Compound & Symmetry & System & Theory & Remark & Result \\
\hline
diamond-cubic Ge & Fd-3m & bismuth–vacancy pair ($\mathrm{Bi_{Ge}}$–$\mathrm{V_{Ge}}$), spin magnetic moments of 1 and 0 μB in charge states -2 and -3, respectively & HSE & depends on the cell's size; such energies were too low in their lab check & vertical PL energy, conduction band electron captured by the defect at q = -2 0.16 eV; vertical excitation energy from the defect level to the CBM, initial charge state -3 0.25 eV; vertical optical emission energy, defect to valence band, charge -3 before capture 0.54 eV; vertical photoionisation energy for hole release from charge state -2 0.63 eV \\
gas-phase dissociative electron attachment e⁻ + RhCp(CO)(NCMe) → RhCp(NCMe)⁻ + CO & - & NCMe: acetonitrile & r2SCAN-D4//ωB97X-D3(BJ) & not checked against measurements & E$_{th}$ (thermochemical, 0 K) 1.74 eV \\
CuAu-I ordered In$_{0.5}$Ga$_{0.5}$As & P-4m2 & zinc hopping between interstitial positions, an ordered alloy, path: the lowest for long-range travel within one plane, charge +2 & HSE & a rival form or path lies close; not checked against measurements & ΔV$_{m}$ (> 0 if the migration barrier rises under compression) -4.2 Å^3; biaxial strain sensitivity of the activation energy for migration, (001) plane, tension positive 18 meV/%; minimum strain derivative of the migration barrier over orientations, for tensile strain under uniaxial stress along [100] of the tetragonal cell 6 meV/%; maximum strain derivative of the migration barrier over orientations, for tensile strain under uniaxial stress along [100] of the tetragonal cell 12 meV/% \\
Mo in place of one Si atom in the top plane of the Si-terminated MnP-type RhSi(011) surface & - & b < a < c setting & r2SCAN+rVV10 on rescaled rev-vdW-DF2 geometries & the same calculation in rev-vdW-DF2 missed its lab check on pure metals; magnetic, but relaxed without spin; reference state: a whole plane shifted sideways, so it may depend on the slab's size & energy of the impurity at this site relative to the same kind of site 4.2 Å deep (negative means more stable here) -0.05 eV \\
SiBr$_{4}$ + AlH(CH$_{3}$)$_{2}$ → SiHBr$_{3}$ + Al(CH$_{3}$)$_{2}$Br (gas-phase ligand exchange) & - & - & transition-state theory with Eckart tunneling on PBE0-D3(BJ)//ωB97X-D3(BJ) & not checked against measurements; overstated, as the saddle lies below the reactants & log10 k$_{HPL}$ at 100 °C (k in cm³/molecule/s) -13.6; log10 k$_{HPL}$ at 200 °C (k in cm³/molecule/s) -13.9; log10 k$_{HPL}$ at 300 °C (k in cm³/molecule/s) -14.0; log10 k$_{HPL}$ at 400 °C (k in cm³/molecule/s) -14.1 \\
SiH$_{2}$I$_{2}$(ads) → SiH$_{2}$I(ads) + I(ads) on TiSi(210) (Si termination, b < c < a setting) & - & - & rev-vdW-DF2 & this method missed its lab check; it probably has a faster way to split; no saddle, as the path falls straight to the products & barrier along the proposed path, relative to the adsorbed reactant 0.08 eV; barrier along the proposed path, relative to the gas-phase reactant -2.01 eV \\
COH_ads → CO_ads + H_ads on silicon-terminated TaSi$_{2}$(10-12) & - & - & r2SCAN+rVV10//rev-vdW-DF2 & not checked against measurements & surface reaction energy ΔE, each adsorbate in its own cell -0.86 eV \\
β-Si$_{3}$N$_{4}$(0001) (NH$_{2}$: 6.0 nm⁻², NH: 6.0 nm⁻²) & - & etch step (*N)2(*NH)SiF + HF(g) → (*N)2SiF2···*NH2 (HF adding across the Si-N back bond (to *NH); biaxially strained by -2%), cell area 1.44 nm² & transition-state theory on rev-vdW-DF2//r2SCAN+rVV10 & r2SCAN+rVV10 missed its lab check on barriers; a lower path may exist & log10 of the rate of passage through the TS in s⁻¹ per free site from the gas-phase reactant at 1 Torr and 25 °C -10.8; log10 of the rate of passage through the TS in s⁻¹ per free site from the gas-phase reactant at 1 Torr and 250 °C -5.2; log10 of the rate of passage through the TS in s⁻¹ per free site from the gas-phase reactant at 1 Torr and 600 °C -2.2; log10(k/s⁻¹) for barrier crossing from the adsorbed state at 25 °C -8.4; log10(k/s⁻¹) for barrier crossing from the adsorbed state at 250 °C 0.2; log10(k/s⁻¹) for barrier crossing from the adsorbed state at 600 °C 4.7 \\
one Ag atom adsorbed on the (0001) face of Ru whose fcc hollows are saturated with H & - & - & rev-vdW-DF2 & the same calculation in r2SCAN+rVV10 missed its lab check on metal adatoms & adsorption energy referenced to the isolated gas-phase atom (negative if bound) -1.719 eV \\
Ir substituted at the W position in non-crystalline Ru$_{46}$W$_{28}$N$_{26}$ & - & average over sites & PBEsol on r2SCAN geometries & not checked against measurements; a learned potential made the glass; only 2 sites gave a value; sites were chosen for an easy hop of the host's atom & E$_{b}$(solute–V_W), neighbouring pair, positive for attraction 0.07 eV \\
HfRhSn & P-62c & r2SCAN structure & LAK & - & (ρ₀λ)_a, constant mean free path 85.8 ×10⁻¹⁶ Ω m²; ρ₀λ product along c (constant mean free path approximation) 17.2 ×10⁻¹⁶ Ω m²; ρ·λ (constant-MFP model, with ρ taken as 3/Tr σ) 36.8 ×10⁻¹⁶ Ω m² \\
gaseous W(OH)2⁻ & - & quartet, anion of: dihydroxotungsten & ωB97X-D3(BJ) & - & ZPE 0.665 eV; lowest harmonic wavenumber ν̃_min 19 cm⁻¹; highest normal-mode frequency (harmonic) 3812 cm⁻¹ \\
wurtzite AlN co-doped with Mg (8.33% of cation sites) and Zr (8.33% of cation sites) & - & (0001)-oriented film at 0% biaxial strain, single Al$_{40}$Mg$_{4}$Zr$_{4}$N$_{48}$ special quasirandom structure & DFT-LDA & the same calculation in HSE06 missed its lab check & theoretical E$_{g}$ (counting any defect levels) 2.5 eV \\
ordered Hf$_{0.5}$Zr$_{0.5}$O$_{2}$ & Pc & aluminum–vacancy complex ($\mathrm{Al_{Zr}}$–$\mathrm{V_{O}}$), ordered alloy, ground-state structure in each charge state & DD-r2SCAN & not checked against measurements & relaxation volume at charge -1, Fermi level at the top of the valence band -6.4 Å^3; V$_{rel}$ (q = -1, E$_{F}$ = CBM) -8.6 Å^3; gradient of formation energy against tensile biaxial strain, (001) plane, charge -1, p-type limit (E$_{F}$ at VBM) 94 meV/%; dE^f/dε under [100] uniaxial tension, charge state -1, E$_{F}$ = E$_{V}$ 31 meV/% \\
bare tungsten(110) & - & reaction Hf(OtBu)4 → Hf(OtBu)3* + OtBu* (Hf(OtBu)4 = tetrakis(tert-butoxo)hafnium) at a full inhibitor layer of ethanol (bound by EtOH → C2H5O* + ½ H2; 6.7 per nm²), 1.48 nm² periodic slab, gas held at 10 Pa & transition-state theory on r2SCAN+rVV10 & not checked against measurements; from a constrained structure, not a true saddle; the final products' energy is unknown; with estimated vibrations & log10 of the net rate per site in s⁻¹ at 150 °C, ignoring competing reactions -80.5; log10 of the net rate per site in s⁻¹ at 250 °C, ignoring competing reactions -66.5; log10 of the net rate per site in s⁻¹ at 350 °C, ignoring competing reactions -57.0 \\
free-standing ZrO$_{2}$ slab (parent phase: polar orthorhombic Pca21, orientation: (100), cation layers: 6) & - & polar axis along c, 3 H$_{2}$O adsorbed on each surface per 26 Å² cell & r2SCAN+rVV10 & not checked against measurements & energy with respect to the bulk monoclinic (P21/c) phase and isolated H$_{2}$O at 0 K -110.1 meV per cation; parent-crystal ΔE vs. bulk monoclinic (P21/c) 34.8 meV per cation \\
alpha-quartz GeO2 & P3121 & interstitial Mo & HSE & a lower state may be missing; less sure for a partly filled d or f shell; the host's gap may be too narrow; this method missed its lab check & charge-state transition level (5+/4+) referenced to the VBM 1.28 eV; charge-state transition level (5+/4+) under the CBM 4.58 eV; charge-state transition level (4+/3+) referenced to the VBM 1.92 eV; charge-state transition level (4+/3+) under the CBM 3.94 eV; charge-state transition level (3+/+) referenced to the VBM 3.17 eV; charge-state transition level (3+/+) under the CBM 2.69 eV \\
SiCl$_{3}$I_ads → SiCl$_{3}$_ads + I_ads on silicon-terminated CoSi$_{2}$(111) & - & - & rev-vdW-DF2 & not checked against measurements & surface reaction energy ΔE, each adsorbate in its own cell -1.39 eV \\
a-InZnO (In:Zn = 1:3) & - & Zn atom (bonded to 4 O; 3.93 Å from the defect) at an O vacancy (charge +2; the missing O was bonded to 1 In and 3 Zn; nearest metals In at 2.1 Å, Zn at 2.3 Å, Zn at 2.7 Å, Zn at 3.1 Å and Zn at 3.2 Å) & r²SCAN & not checked against measurements; a learned potential made the glass; without the cell's charged background, about 0.2 eV higher per unit of positive charge; with the core hole its sign may differ & initial-state Zn 1s core-level binding energy shift relative to the Zn average in the defect-free film 0.20 eV; Zn 1s binding energy shift in the initial-state approximation, relative to the same atom without the defect -0.10 eV \\
a-Ga$_{2}$O$_{3}$ & - & O atom (bonded to 3 Ga; 3.96 Å from the defect) at interstitial H (charge +1; as a hydroxyl; nearest metals Ga at 2.4 Å, Ga at 2.5 Å, Ga at 3.0 Å, Ga at 3.3 Å and Ga at 3.4 Å) & r²SCAN & not checked against measurements; a learned potential made the glass; without the cell's charged background, about 0.2 eV higher per unit of positive charge; with the core hole its sign may differ & initial-state O 1s core-level binding energy shift relative to the O average in the defect-free film -0.28 eV; O 1s binding energy shift in the initial-state approximation, relative to the same atom without the defect 0.12 eV \\
Si–Ge bond cleavage in SiH$_{2}$(GeH$_{3}$)-GeH$_{3}$ (SiGe cluster model) by HF$_{2}$⁻ and NH$_{4}$⁺ in aqueous solution & - & associative mechanism, 3 additional explicit waters, preformed etchant complex at 1 mol/L & PBE0-D3(BJ)/SMD//B3LYP-D4 & this method missed its lab check; rough, as its top isn't a saddle; ωB97M-V's barriers for Ge and SiGe are far above those from measured etch rates & free energy of activation ΔG$_{act}$ (25 °C, max. rise from reactants or any prior minimum) 94.0 kJ/mol; log10 of the Eyring rate constant per bond (s⁻¹) at 25 °C and 1 M preassociated etchant -3.7 \\
BN & F-43m & arsenic interstitial defect ($\mathrm{As_{i}}$), q = -1, defect density 1×10²⁰ cm⁻³, without phonon-carrier scattering & HSE06 (partly with r2SCAN force constants) + T-matrix and Boltzmann transport & the same calculation in r2SCAN missed its lab check on dopants that give free carriers; the defect's scattering is probably a little low; from a small supercell, whose images affect the defect strongly & average rate of phonon scattering by defects at 3 THz 1.3 ns⁻¹; average rate of phonon scattering by defects at 4 THz 5.0 ns⁻¹; average rate of phonon scattering by defects at 6 THz 57 ns⁻¹; average rate of phonon scattering by defects at 8 THz 560 ns⁻¹; average rate of phonon scattering by defects at 12 THz 270 ns⁻¹; average rate of phonon scattering by defects at 16 THz 200 ns⁻¹ \\
BH(OH$_{2}$)⁺ formation from gas-phase BH$_{2}$(OH$_{2}$) (e⁻ + BH$_{2}$(OH$_{2}$) → BH(OH$_{2}$)⁺ + H + 2e⁻) & - & - & CCSD(T)//ωB97X-D3(BJ) & not checked against measurements; the neutral has a lower form & E$_{th}$ (thermochemical, 0 K) 10.40 eV \\
the reaction CH3NC* + O* → CH2NC* + OH* on Mo(110) & - & - & RPBE//rev-vdW-DF2 & - & E$_{a}$ relative to separately adsorbed reactants 1.75 eV \\